DFT results

Crystal	Symmetry	System	Method	Remark	Result
Nb5Ir4Zn	P4/mmm	neutral Ir vacancy (site 2 of 2), 40-atom cell, from the pure elements	BEEF-vdW	doubtful: it includes the strain energy of another functional's geometry	defect formation energy 3.0 eV
Cu<sub>2</sub>SiSe<sub>3</sub>	Imm2	(100)-oriented surface, film thickness 11.7 Å	HISS	-	E<sub>vac</sub> − E<sub>CBM</sub> 4.8 eV
Al<sub>5</sub>Co<sub>2</sub>	P6<sub>3</sub>/mmc	Co-site Mn (6-fold site), 1-in-8 replacement	r²SCAN	-	substitution energy E<sub>sub</sub> 1.7 eV
Zn<sub>2</sub>Pt<sub>3</sub>V	P4/mmm	(110)-oriented surface, film thickness 7.8 Å	vdW-DF3-opt1	-	E<sub>vac</sub> − E<sub>F</sub> 5.1 eV
WTe<sub>2</sub>	P-6m2	2D sheet, 1 ML	HSE06	-	E<sub>vac</sub> − E<sub>VBM</sub> 5.0 eV
1T-NbS<sub>2</sub>	P-3m1	S-site O, 1-in-18 replacement	r2SCAN+D3(BJ)	-	DOS within ~0.4 eV of E<sub>F</sub> 0.461 states/eV per atom
Cs<sub>3</sub>Cl<sub>2</sub>Br	P-3m1	(11-20)-oriented surface, film thickness 9.9 Å	r²SCAN	-	average nearest-neighbor distance ⟨d<sub>NN</sub>⟩ 3.420 Å; film thickness measured between the outermost atomic centers 7.628 Å; minimum interatomic distance 3.391 Å
ordered HfS<sub>1.5</sub>Se<sub>0.5</sub>	Pm	2D sheet, 1 ML	optB88-vdW	doubtful	E<sub>vac</sub> − E<sub>CBM</sub> 5.3 eV
ordered Hf<sub>0.5</sub>Ti<sub>0.5</sub>Se<sub>1.75</sub>Te<sub>0.25</sub>	-	neutral Se vacancy defect (site 7 of 7) in a sheet, 36-atom simulation cell	vdW-DF3-opt2	doubtful	E<sub>vac</sub> − E<sub>F</sub> 5.2 eV
ordered Hf<sub>0.75</sub>Ti<sub>0.25</sub>Zr<sub>2</sub>N	C2/m	-	SevenNet-l3i5 (machine-learned potential)	-	heat of formation -1.0 eV atom⁻¹
Pt<sub>2</sub>SnTiSe<sub>8</sub>	P-1	Pt-site Nb, 1-in-4 replacement	rVV10	-	DOS within ~0.4 eV of E<sub>F</sub> 0.302 states/eV per atom
CdCsAs	P4/nmm	(100)-oriented surface, film thickness 13.8 Å	HISS	doubtful: it includes the strain energy of another functional's geometry	specific surface energy 0.4 J/m²
ordered Mg<sub>0.5</sub>Hg<sub>0.5</sub>S	Pmc2<sub>1</sub>	-	vdW-DF	-	hole effective mass m<sub>h</sub>* harmonically averaged over directions 0.541 m0
AlCu<sub>2</sub>Pt	I-4m2	(100)-oriented surface, film thickness 3.7 Å	PBEsol	-	specific surface energy 1.9 J/m²
Al<sub>2</sub>Co<sub>4</sub>NbTi	P-4m2	Nb-site Ta, 1-in-4 replacement	SG4	-	substitution energy E<sub>sub</sub> -0.1 eV
CuYSrS<sub>3</sub>	P2<sub>1</sub>/m	(010)-oriented surface, film thickness 7.7 Å	HSE06	-	E<sub>vac</sub> − E<sub>VBM</sub> 5.5 eV
ordered PbSe<sub>0.75</sub>Te<sub>0.25</sub>	C2/m	neutral antisite Se on the Pb sublattice (site 5 of 5), pure-element reservoirs, 32-atom supercell	PBEsol	-	defect formation energy 1.6 eV
Ta<sub>2</sub>MnF<sub>12</sub>	P-1	2D sheet, 1 ML	HSEsol	-	E<sub>vac</sub> − E<sub>VBM</sub> 9.0 eV
NbZr<sub>3</sub>HfN<sub>5</sub>	R3m	neutral Zr vacancy defect (site 1 of 3), 30-atom simulation cell	r2SCAN+D3(BJ)-ATM	-	DOS within ~0.4 eV of E<sub>F</sub> 0.314 states/eV per atom
AgGeSiP<sub>3</sub>	Cm	Ge-site Fe, 25% Fe substitution	PBEsol	-	DOS within ~0.4 eV of E<sub>F</sub> 0.253 states/eV per atom; spin polarization around the Fermi energy 2.17 %
TiSiC<sub>2</sub>	P3m1	(11-20)-oriented surface, film thickness 8.1 Å	HSE06	-	E<sub>vac</sub> − E<sub>CBM</sub> 2.9 eV
In<sub>3</sub>AuCa<sub>3</sub>Ge<sub>2</sub>	P-62m	(10-10)-oriented surface, film thickness 12.7 Å	optB88-vdW	-	E<sub>vac</sub> − E<sub>F</sub> 3.4 eV
Zn<sub>2</sub>Pd<sub>3</sub>Nb	P4/mmm	(110)-oriented surface, film thickness 4.0 Å	HSE06	-	calculated VBM–CBM gap 0.0 eV
SnVO<sub>4</sub>	I4<sub>1</sub>md	(110)-oriented surface, film thickness 6.9 Å	r²SCAN	-	average nearest-neighbor distance ⟨d<sub>NN</sub>⟩ 1.877 Å; film thickness measured between the outermost atomic centers 6.492 Å; minimum interatomic distance 1.748 Å